First-principles data

DD-RSH-CAM, with the vacuum from r²SCAN+rVV10 predicts that monoclinic Be1 I4 Sn1 (001) [Cm, no. 8] has an IP (DD-RSH-CAM, most stable surface) of 5.83 eV and a DD-RSH-CAM electron affinity of 2.78 eV. DD-RSH-CAM, with the vacuum from r²SCAN predicts that the (010) surface of orthorhombic BeSiN2 [Pna21] has an IP (DD-RSH-CAM, most stable surface) of 8.12 eV and a DD-RSH-CAM electron affinity of 0.63 eV.